{"compound": "Rb2ZrClI3Br2", "space_group": "Cm, no. 8", "method": "DFT (LDA)", "remark": "doubtful: the cell and its end members may not have kept one structure", "Rb2ZrClBr5–Rb2ZrClI5 mixing energy (I4mm endmembers as reference) [meV per atom]": -8.991}
{"compound": "Rb2ZrClI4Br", "space_group": "I4mm, no. 107", "method": "B3PW91", "remark": "doubtful: the cell and its end members may not have kept one structure", "Rb2ZrClBr5–Rb2ZrClI5 mixing energy (I4mm endmembers as reference) [meV per atom]": -1.141}